- zirconium(III) nitride [Fm-3m, No. 225], vacancy-mediated migration of iridium, on N's site, paired with a vacancy of N: DFT-r2SCAN (remark: not checked against measurements) Eb(solute–vacancy), with Eb > 0 for attraction 0.02 eV